| compound | symmetry | functional | result |
|---|---|---|---|
| Ba2SrAlGe2 | Ibam | r2SCAN meta-GGA | cell volume per atom 33 A^3/atom |
| strontium manganese platinum oxide SrMnPtO6 | P312 | r2SCAN meta-GGA | mean Mn spin magnetic moment including the spin polarization it induces 2.35 Bohr magnetons; mean Pt spin magnetic moment including the spin polarization it induces 1.32 Bohr magnetons |
| intermetallic CaYPt2 | Pmn21 | r2SCAN meta-GGA | dip position in the reflection spectrum 520 nm; reflectance at the dip 45 % |
| BO8RbSi3 | C2 | r²SCAN+SOC | r2SCAN-calculated gap including spin-orbit effects 5.88 eV |
| intermetallic La2Zn2Al3 | C2/m | r2SCAN meta-GGA | cell volume per atom 22 A^3/atom |
| C4H16Cl6N2Sn | Pnnm | r²SCAN+rVV10 | conduction-band effective mass along c 0.70 mₑ; electron effective mass me* along the b direction 1.4 mₑ; electron m* (∥ a) 2.5 mₑ |
| manganese platinum sulfide Mn2PtS6 | C2/m | r²SCAN+rVV10 | ratio of bulk modulus to shear modulus 1.75; longitudinal wave speed cL 3.84 km/s; transverse elastic wave velocity vt 2.19 km/s; Debye-averaged speed of sound 2.43 km/s; Debye temp. 271 K; κ_min 0.64 W/m·K |
| chromium boride CrB3 | R-3m | r2SCAN meta-GGA | ratio of bulk modulus to shear modulus 0.97; longitudinal wave speed cL 10.4 km/s; transverse elastic wave velocity vt 6.88 km/s; Debye-averaged speed of sound 7.53 km/s; Debye temp. 1113 K; κ_min 3.3 W/m·K |
| CdMoPoO6 | P-421m | r²SCAN+rVV10 | E_hull 18 meV/atom; cohesive energy 4.67 eV per atom; theoretical density 6.80 g cm⁻³; ΔEf with SOC -1.617 eV per atom |
| LaCuAu4In2 | R-3m | r2SCAN meta-GGA | cell volume per atom 21 A^3/atom |
| intermetallic Mn2WAl | P4/mmm | r2SCAN meta-GGA | electronic density of states at the Fermi level N(EF) 0.46 per eV per atom |
| zinc gallium fluoride ZnGaF5 | Immm | r2SCAN meta-GGA | cell volume per atom 12 A^3/atom |
| BaCuCrS3 | Cmcm | r2SCAN meta-GGA | distance between the nearest copper and sulfur atoms 2.27 angstrom; distance between the nearest chromium and sulfur atoms 2.52 angstrom; distance between the nearest barium and sulfur atoms 3.12 angstrom |
| Li2CaNpTe4 | P2/m | r²SCAN+rVV10 | valence-band separation Ev1 − Ev2 within the VBM spin channel 0.01 eV |
| strontium platinum germanide Sr2Pt6Ge3 | P-62m | r2SCAN meta-GGA | calculated Eg (with SOC) 0.00 eV |
| iron chloride FeCl2 | C2/m | r²SCAN+U+rVV10 | Fe 3d orbital occupancy per atom 6.2; occupied Fe 3d band center relative to the valence band maximum -3.51 eV; Cl 3p orbital occupancy per atom 5.6; occupied Cl 3p band center relative to the valence band maximum -2.84 eV |